First-principles data

r2SCAN+rVV10 with HSE06 band edges run on RbLuSe₂ (101̄4) on tetragonal GeO₂ (100) finished: barrier height for holes going from the film to the substrate = 3.31 eV, barrier height for electrons going from the substrate to the film = 2.21 eV
r2SCAN+rVV10 with HSE06 band edges run on P-4m2 CdZnTe2(112) [zincblende (110)] on P21/m ZrS3(001) finished: barrier height for holes going from the film to the substrate = 1.27 eV, barrier height for electrons going from the substrate to the film = 0.83 eV
r2SCAN+rVV10 with HSE06 band edges run on RuSi (110) on trigonal SiO₂ (011̄1) finished: barrier height for holes going from the film to the substrate = 4.06 eV, barrier height for electrons going from the substrate to the film = -3.11 eV
r2SCAN+rVV10 with HSE06 band edges run on ferroelectric orthorhombic ZrO₂ (100) on SiO₂ (110) (I4̄2d) finished: barrier height for holes going from the film to the substrate = 1.49 eV, barrier height for electrons going from the substrate to the film = -0.84 eV
r2SCAN+rVV10 with dielectric-dependent hybrid r2SCAN band edges run on F-43m ZnSe(110) on P-4m2 AlGaAs2(112) [zincblende (110)], fit 2 (remark: not checked against measurements) finished: barrier height for holes going from the film to the substrate = -0.88 eV, barrier height for electrons going from the substrate to the film = 0.01 eV
r2SCAN+rVV10 run on MgGeP₂ (001) on AlInP₂ (001) [zincblende (100)], coincidence cell 2 (remark: not checked against measurements) finished: barrier height for holes going from the film to the substrate = 0.03 eV, barrier height for electrons going from the substrate to the film = -0.09 eV
r2SCAN+rVV10 with HSE06 band edges run on BaMgF₄ (010) on BaSrTi₂O₆ (100) [perovskite (110)] finished: barrier height for holes going from the film to the substrate = -3.47 eV, barrier height for electrons going from the substrate to the film = 2.69 eV
r2SCAN+rVV10 with dielectric-dependent hybrid r2SCAN band edges run on InAs (110) on AlInAs₂ (112) [zincblende (110)], coincidence cell 2 (remark: not checked against measurements) finished: barrier height for holes going from the film to the substrate = 0.28 eV, barrier height for electrons going from the substrate to the film = -1.02 eV
r2SCAN+rVV10 with HSE06 band edges run on FeP₂ (001) on RbLuSe₂ (101̄4) finished: barrier height for holes going from the film to the substrate = 0.58 eV, barrier height for electrons going from the substrate to the film = -0.46 eV
r2SCAN+rVV10 with HSE06 band edges run on I-42d MgGeAs2(001) on P-4m2 AlInAs2(001) [zincblende (100)] (remark: not checked against measurements) finished: barrier height for holes going from the film to the substrate = 0.04 eV, barrier height for electrons going from the substrate to the film = 0.15 eV
r2SCAN+rVV10 with HSE06 band edges run on LuNbO₄ (110) on LaOS (110) finished: barrier height for holes going from the film to the substrate = -2.44 eV, barrier height for electrons going from the substrate to the film = 0.25 eV
r2SCAN+rVV10 with HSE06 band edges run on NiO (100) on cubic CdSe (100) finished: barrier height for holes going from the film to the substrate = -0.46 eV, barrier height for electrons going from the substrate to the film = 2.78 eV